Calculated properties

Calculations on perovskite CaTiO3 with 1 La for Ca and 1 Ga for Ti in 8 formula units (one quasi-random cell, stress-free) with HSE06 on r²SCAN+rVV10 geometries (remark: not checked against measurements) yield an energy with respect to 0.875 CaTiO3 + 0.125 LaGaO3 in their perovskite phases of 6.5 meV per formula unit.